Calculated properties

When 1L-ZrSe₂ on a Re(0001) electrode is calculated with r2SCAN+rVV10, the VL shift on addition of the two-dimensional layer is -0.091 eV. When stannite Cu₂ZnSnSe₄ is calculated with HSE06 with spin–orbit coupling, the undoped Seebeck coefficient α at 300 K (scattering rate ∝ DOS) is -959 μV K⁻¹, the undoped Seebeck coefficient α at 600 K (scattering rate ∝ DOS) is -471 μV K⁻¹ and the undoped Seebeck coefficient α at 900 K (scattering rate ∝ DOS) is -306 μV K⁻¹. We ran HSE06 with spin–orbit coupling on BaAsS₂ (P2₁/c, monoclinic) and found that its equilibrium electron-hole pair density of the undoped crystal at 900 K is 1.2e+15 per cm³. We ran r²SCAN on Sc₄AuGeC₂ (P6̄m2, hexagonal) and found that its electric field gradient (EFG) V_zz at gold nuclei is 4.95 ×10²¹ V/m², its (V_xx − V_yy)/V_zz at the Au site is 0.00, its magnitude of e²qQ/h at the Au site is 65.5 MHz and its highest nuclear quadrupole resonance frequency of gold is 32.7 MHz. When the neutral carbon vacancy in 6H-SiC (P6₃mc, hexagonal) (Wyckoff position 2b at (1/3, 2/3, 0.04), in the C-rich limit) is calculated with r²SCAN, the formation enthalpy is 4.9 eV. When RbZn₂(HPO₄)(PO₄) (P1̄, triclinic) (evaluated at temperature T = 300 K) is calculated with r²SCAN, the intragrain lattice thermal conductivity along a for a grain size of 100 nm is 1.0 W m-1 K-1, the lattice thermal conductivity κ_L of an individual 100 nm crystallite along the b axis is 0.96 W m-1 K-1 and the intragranular κ_lat along the c axis (grain size 100 nm) is 0.87 W m-1 K-1. We ran HSE on Na₂NdBiS₄ (P2/m, monoclinic) (remark: 4f levels left out) and found that its calculated E_g (with SOC) is 2.12 eV and its calculated E_g^dir (with SOC) is 2.36 eV. We ran r2SCAN with spin–orbit coupling on holes in WMoSe₃S (P6̄m2, hexagonal) (remark: The undoped crystal's own electrons and holes change the coefficient by 10 μV/K or more up to 10¹⁸ per cm³ at 600 K and up to 10¹⁹ at 900 K, and the second set's often at heavier doping and lower temperature too. Those values, of which some even have their sign reversed, hang on the gap, and on giving electrons and holes the same relaxation time. r2SCAN usually makes a gap too narrow. HSE06 gives these bands a gap of 0.79 eV) and found that its peak relaxation-time-normalized power factor at 300 K is 3.8 ×10¹⁰ W/(m K² s), its peak relaxation-time-normalized power factor at 600 K is 12 ×10¹⁰ W/(m K² s) and its peak relaxation-time-normalized power factor at 900 K is 25 ×10¹⁰ W/(m K² s). We ran r2SCAN with HSE06 band edges on a hafnium substitutional on aluminum in corundum (Al₂O₃) and found that its 300 K emission peak width (FWHM) for capture of a VBM hole by the 0 charge state is 0.77 eV. We ran r²SCAN on Sr₂CuZn₄Ge₃ (P4̄m2, tetragonal) and found that its C12 is 22.6 GPa and its C44 is 21.4 GPa. When Fe₆ZnInN₂ (R3̄m, rhombohedral) is calculated with r2SCAN with spin–orbit coupling, the In orbital moment for magnetization along the c axis is -0.005 μ_B. When AgCoSe₄ (P2/m, monoclinic) is calculated with r²SCAN, the luminous transmittance of a 10 nm thick film is 32 %. We ran GW (G0W0 from r2SCAN) on Cu2HgSiSe2S2 (Fmm2) and found that its calculated E_gap is 1.2 eV. We ran r2SCAN with hybrid band edges on a 4H-SiC channel with a Ti₀.₉Sc₀.₁O₁.₉₅ dielectric (remark: a learned potential made the glass; this method failed a lab check: barrier for electrons) and found that its barrier height for electrons going from 4H-SiC to Ti₀.₉Sc₀.₁O₁.₉₅ is -0.332 eV. We ran r²SCAN on Fe₂RhPt₆ (C2/m, monoclinic) and found that its (V_xx − V_yy)/V_zz at the Rh site is 0.11. When NaVO₂ (C2/m, monoclinic) is calculated with r²SCAN, the antiferromagnetic-to-paramagnetic transition temperature is 147 K and the Θ_CW is -62 K. When Ti₃Ta/SiO₂ is calculated with r²SCAN (remark: a learned potential made the glass; the effective work function missed its lab check), the unrelaxed work of adhesion is 2.742 J m⁻². When Co₂MnO₆ (C2/m, monoclinic) is calculated with r2SCAN+U+rVV10, the effective mass of electrons is 3.90 m_e. We ran r2SCAN with HSE06 band edges on the vanadium self-interstitial in tetragonal LaVO₄ (I4₁/amd, tetragonal) and found that its (4+/5+) CTL above the VBM is 0.53 eV. We ran r2SCAN+rVV10 on gold-197 Mössbauer spectra of Sr₃Au₂As₄ (C2/m, monoclinic) and found that its QS(Au) is 4.48 mm/s, its electric field gradient (EFG) V_zz at gold nuclei is 40.5 ×10²¹ V/m² and its (V_xx − V_yy)/V_zz at the Au site is 0.51. When La₈Co₃Au₂ (C2/m, monoclinic) is calculated with r²SCAN, the electric field gradient (EFG) V_zz at gold nuclei is 7.16 ×10²¹ V/m², the (V_xx − V_yy)/V_zz at the Au site is 0.41, the magnitude of e²qQ/h at the Au site is 94.7 MHz and the highest nuclear quadrupole resonance frequency of gold is 48.6 MHz. We ran r²SCAN on Sc₂Au₂Al (P4/mbm, tetragonal) and found that its electric field gradient (EFG) V_zz at gold nuclei is 19.9 ×10²¹ V/m² and its (V_xx − V_yy)/V_zz at the Au site is 0.55. When Ta on Mo's site in BaMo3O10 (P21/c) (site 4e at 0.33 0.65 0.63, in the growth that favours it most) is calculated with r2SCAN with HSE06 band edges (remark: further charges may be stable), the defect formation energy at the valence band maximum (q = +2) is -0.63 eV and the defect formation energy at the valence band maximum (q = +1) is 0.59 eV. When GaNpSn₂Br₈ (P2/m, monoclinic) is calculated with r2SCAN+rVV10 shifted to the HSE06 gap, the refractive index n (λ → ∞) is 2.13, the clamped-ion dielectric permittivity ε(∞) is 4.53, the RI at 589 nm is 2.24, the birefringence Δn at long wavelengths is 0.025, the birefringence Δn at 589 nm is 0.053 and the V-number is 13.